Calculated properties

orthorhombic Bi<sub>2</sub>TeO<sub>6</sub>(010) covered by cubic ZnS(100) by r2SCAN+rVV10 → W<sub>sep</sub> 1.64 J/m², shortest film–substrate distance 2.00 angstrom, interfacial dipole shift 1.57 eV
P21/m HfTe3(001) on P63mc InN(11-20) by r2SCAN+rVV10 (remark: this method failed a lab check: work of separation) → W<sub>sep</sub> 0.50 J/m²
cubic KZnF<sub>3</sub>(100) covered by hexagonal MoN(10-10) by r2SCAN+rVV10 (remark: this method failed a lab check: work of separation) → W<sub>sep</sub> 1.67 J/m²
tetragonal MgF<sub>2</sub>(101) covered by L12 NbRh<sub>3</sub>(111) by r2SCAN+rVV10 (remark: this method failed a lab check: work of separation) → W<sub>sep</sub> 1.08 J/m²
orthorhombic P(010) covered by hexagonal BN(0001) by r2SCAN+rVV10 → W<sub>sep</sub> 0.36 J/m², shortest film–substrate distance 3.43 angstrom, interfacial dipole shift -0.23 eV
cubic Si(110) covered by tetragonal ZnSiAs<sub>2</sub>(110) by r2SCAN+rVV10 → W<sub>sep</sub> 2.57 J/m², shortest cross-interface distance d<sub>min</sub> 2.33 angstrom, potential step due to the interface dipole -0.30 eV
orthorhombic inverse perovskite Sr<sub>3</sub>SiO(100) covered by cubic NaCl(100) by r2SCAN+rVV10 → W<sub>sep</sub> 0.35 J/m², shortest film–substrate distance 2.89 angstrom, interfacial dipole shift -0.31 eV
Zn(0001)/MoN-terminated δ-MoN-type MoN(11−20) interface by r2SCAN+rVV10 → W<sub>sep</sub> 2.02 J/m², adhesion work (no more than twice the surface energy of the metal) 1.15 J/m², Young's contact angle 0 °, interface distance d<sub>int</sub> 2.17 angstrom
R-3m RbDyO2(10-14) on R-3m Bi2Te3(0001) by r2SCAN+rVV10 → W<sub>sep</sub> 0.31 J/m², shortest film–substrate distance 3.50 angstrom, interfacial dipole shift -0.80 eV
B3 AlSb(110) covered by cubic TlBr(110) by r2SCAN+rVV10 → W<sub>sep</sub> 0.46 J/m², shortest film–substrate distance 2.44 angstrom, interfacial dipole shift -1.16 eV
rhombohedral AlF<sub>3</sub>(01-12) covered by Mn5Si3-type Ti<sub>5</sub>Si<sub>3</sub>(10-10) by r2SCAN+rVV10 (remark: this method failed a lab check: work of separation) → W<sub>sep</sub> 1.25 J/m²
Pnnm NiSb2(101) on I4/mmm MoSi2(001) by r2SCAN+rVV10 → W<sub>sep</sub> 1.89 J/m², shortest film–substrate distance 2.34 angstrom, contact potential difference (CPD) 0.12 eV